Simulation summary

- wolframite-type MgMoO₄, V_Mo: r2SCAN with HSE06 band edges zero-phonon line energy E_ZPL for capture of a hole by the defect with charge -2 2.80 eV, Franck–Condon relaxation energy on hole trapping by the -2 charge state 1.34 eV, mean phonon energy ħω for hole capture at q = -2 29 meV, lower limit of the Huang-Rhys parameter for hole capture at q = -2 46.4, classical barrier ΔEb for non-radiative hole capture in the -2 charge state 0.40 eV, peak photon energy emitted if hole capture by the -2 charge state is radiative 1.46 eV
- monoclinic YCo₃O₆(101̄) surface in C2/m, monoclinic, 3 O termination above YCo₃, from the bulk band edges: HSE06 conduction band minimum below the vacuum level 2.4 eV
- triclinic BaZnP₂O₇ in P1̄, triclinic, N_O, on the 2i (0.27, 0.63, 0.09) site: r2SCAN with HSE06 band edges (+/0) thermodynamic transition level above the valence band edge 0.48 eV, (+/0) thermodynamic transition level below the conduction band edge 6.03 eV, (0/-) thermodynamic transition level above the valence band edge 2.37 eV, (0/-) thermodynamic transition level below the conduction band edge 4.14 eV
- Sr(In₀.₈₇₅Y₀.₁₂₅)₂O₄ in Pnma, orthorhombic, random solid solution: r²SCAN alloy mixing energy E_mix 7.4 meV per atom, interaction parameter of mixing Ω_mix 0.238 eV per shared site, D_calc 6.60 g/cc, (V − V_Vegard)/V_Vegard 0.1 %
- orthorhombic Y₁₁Ni₄In₉(010) surface in Cmmm, orthorhombic, 2 In termination above 2 Y: r²SCAN surface energy γ 1.3 J m⁻²
- tetragonal ordered AlSb₀.₅As₀.₅ in I4̄2d, tetragonal, As–Sb exchange defect, charge: 0: r2SCAN+rVV10 energy cost of swapping two nearby atoms 0.15 eV
- trigonal Nd₂O₂Se in P3̄m1, trigonal, V_Nd[0], Nd-rich chemical potentials: r²SCAN unrelaxed E_form 12.78 eV, change in net magnetisation with 4f moments omitted 1 μ_B
- rhombohedral Sr₂O(CN₂) in R3̄m, rhombohedral, Mn_Sr: HSE06 (remark: further charges may be stable) (2+/+) thermodynamic transition level above the valence band edge 0.27 eV, (2+/+) thermodynamic transition level below the conduction band edge 4.64 eV, (+/0) thermodynamic transition level above the valence band edge 1.29 eV, (+/0) thermodynamic transition level below the conduction band edge 3.62 eV, (0/-) thermodynamic transition level above the valence band edge 4.47 eV, (0/-) thermodynamic transition level below the conduction band edge 0.44 eV
- SmOs2 in P63/mmc, (0001) surface, ending in Os over Sm: r²SCAN work function 3.0 eV
- bixbyite In2O3 in Ia-3, In vacancy: PBE0 metastable (0/-) thermodynamic transition level above the valence band edge 2.52 eV, metastable (-/2-) thermodynamic transition level above the valence band edge 2.73 eV, metastable (2-/3-) thermodynamic transition level above the valence band edge 2.16 eV
- orthorhombic Ba₂CaPd₃O₆ in Fmmm, orthorhombic, La_Ca, growth conditions most conducive to defect formation: r2SCAN with HSE06 band edges (remark: further charges may be stable) defect formation energy at mid-gap 1.10 eV
- hexagonal BaH₂(101̄0) surface, a half layer of H termination above BaH: r²SCAN surface energy γ 0.5 J m⁻²